Calculated properties

DFT-r2SCAN gives Nb3Ni5Sb5 [C2, monoclinic] a formation energy of -0.37 eV/atom.
DFT-r2SCAN predicts that AcPdRuO6 [P-31c, trigonal] has a formation energy of -1.69 eV/atom.
r²SCAN+U predicts that Tl4PaU3O12 [Im-3m, cubic] has a formation energy of -2.82 eV/atom.
DFT-r2SCAN predicts that ordered BaMg1.5Zn0.5Sn2 [P-4m2, tetragonal] has a formation energy of -0.51 eV/atom.
DFT-r2SCAN predicts that Mn3Ir [P21/m] has a formation energy of -0.35 eV/atom.
DFT-r2SCAN predicts that Hf2RhPt [Pmc21, orthorhombic] has a formation energy of -1.05 eV/atom.
r²SCAN+rVV10 predicts that AgAtCl5 [P-1] has a formation energy of -0.49 eV/atom.
r²SCAN+rVV10 gives Sn4SbTe3 [I4/mmm, tetragonal] a formation energy of -0.19 eV/atom.
DFT-r2SCAN gives Ti45Se16 [C2/m] a formation energy of -0.74 eV/atom.
r²SCAN+rVV10 gives Ag2(SO4)F [C2, monoclinic] a formation energy of -1.06 eV/atom.
r²SCAN+U predicts that K2Mn(SO4)2·4H2O [P-1, triclinic] has a formation energy of -1.57 eV/atom. In experiments on K2Mn(SO4)2(H2O)4 (C2/m), the formation enthalpy is -884 kcal/mol (298 K).
r²SCAN+U+rVV10 gives V3SeBr7 [Cm, monoclinic] a formation energy of -0.98 eV/atom.